Computed values

With HSE06 with spin–orbit coupling, we obtain for electron carriers in phosphorus (#164) a S at carrier concentration 1e+18 cm⁻³ and T = 300 K of -510 uV/K, a S at carrier concentration 1e+19 cm⁻³ and T = 300 K of -314 uV/K, a S at carrier concentration 1e+20 cm⁻³ and T = 300 K of -138 uV/K and a S at carrier concentration 1e+21 cm⁻³ and T = 300 K of -50 uV/K.

Calculations on electrons in CdZnSeS (P3m1) with r2SCAN with spin–orbit coupling yield a S at carrier concentration 1e+18 cm⁻³ and T = 300 K of -248 uV/K, a S at carrier concentration 1e+19 cm⁻³ and T = 300 K of -90 uV/K and a S at carrier concentration 1e+20 cm⁻³ and T = 300 K of -24 uV/K.

Calculations on electron carriers in Ge<sub>7</sub>Si<sub>9</sub> (#1) with r2SCAN with spin–orbit coupling (remark: The undoped crystal's own electrons and holes change the coefficient by 10 μV/K or more up to 10¹⁸ per cm³ at 600 K and up to 10¹⁹ at 900 K, and the second set's often at heavier doping and lower temperature too. Those values hang on the gap, and on giving electrons and holes the same relaxation time. r2SCAN usually makes a gap too narrow. HSE06 gives these bands a gap of 1.00 eV) yield a S at carrier concentration 1e+18 cm⁻³ and T = 300 K of -516 uV/K, a S at carrier concentration 1e+19 cm⁻³ and T = 300 K of -320 uV/K, a S at carrier concentration 1e+20 cm⁻³ and T = 300 K of -139 uV/K and a S at carrier concentration 1e+21 cm⁻³ and T = 300 K of -38 uV/K.

With r2SCAN with spin–orbit coupling, we obtain for hole transport in calcium nitride hydride (#227) (remark: The holes are so heavy that they may hop rather than move in bands, which the calculation assumes) a S at carrier concentration 1e+18 cm⁻³ and T = 300 K of 765 uV/K, a S at carrier concentration 1e+19 cm⁻³ and T = 300 K of 567 uV/K, a S at carrier concentration 1e+20 cm⁻³ and T = 300 K of 369 uV/K and a S at carrier concentration 1e+21 cm⁻³ and T = 300 K of 174 uV/K.

Calculations on electron carriers in triclinic zinc molybdate with r2SCAN with spin–orbit coupling (remark: The electrons are so heavy that they may hop rather than move in bands, which the calculation assumes) yield a S at carrier concentration 1e+18 cm⁻³ and T = 300 K of -672 uV/K, a S at carrier concentration 1e+19 cm⁻³ and T = 300 K of -474 uV/K, a S at carrier concentration 1e+20 cm⁻³ and T = 300 K of -278 uV/K and a S at carrier concentration 1e+21 cm⁻³ and T = 300 K of -93 uV/K.

With r2SCAN with spin–orbit coupling, we obtain for hole transport in Na<sub>4</sub>B<sub>2</sub>O<sub>5</sub> (#15) (remark: The holes are so heavy that they may hop rather than move in bands, which the calculation assumes) a S at carrier concentration 1e+18 cm⁻³ and T = 300 K of 838 uV/K, a S at carrier concentration 1e+19 cm⁻³ and T = 300 K of 640 uV/K, a S at carrier concentration 1e+20 cm⁻³ and T = 300 K of 442 uV/K and a S at carrier concentration 1e+21 cm⁻³ and T = 300 K of 242 uV/K.

With r2SCAN with spin–orbit coupling, we obtain for hole transport in PtSnS<sub>4</sub> (#12) a S at carrier concentration 1e+18 cm⁻³ and T = 300 K of 568 uV/K, a S at carrier concentration 1e+19 cm⁻³ and T = 300 K of 370 uV/K, a S at carrier concentration 1e+20 cm⁻³ and T = 300 K of 180 uV/K and a S at carrier concentration 1e+21 cm⁻³ and T = 300 K of 43 uV/K.

With r2SCAN with spin–orbit coupling, we obtain for electron carriers in β-cadmium oxalate a S at carrier concentration 1e+18 cm⁻³ and T = 300 K of -745 uV/K, a S at carrier concentration 1e+19 cm⁻³ and T = 300 K of -546 uV/K, a S at carrier concentration 1e+20 cm⁻³ and T = 300 K of -350 uV/K and a S at carrier concentration 1e+21 cm⁻³ and T = 300 K of -164 uV/K.